Computed values

| Compound | Case | Method | Remark | Mo 3d5/2 core-level binding energy relative to E_F (calibrated against one experimental peak) [eV] | Mo 3d5/2 binding energy shift relative to the substrate peak [eV] |
|---|---|---|---|---|---|
| clean Mo(110) | surface Mo atom (bonded to 10 Mo, and to O and Mo of the adsorbate; level with the adsorbate-free surface's top heavy atom; one of 3 alike) beside the adsorbed product of the step MoO2Cl* → MoO2* + Cl* (earlier: MoO2Cl2 dissociates at its bond to Cl), adsorbed at an areal density of 0.89/nm² | RPBE ΔSCF on r²SCAN+rVV10 geometries | its lab check passed, but had no case like this; the product may have lower forms | 227.84 | -0.06 |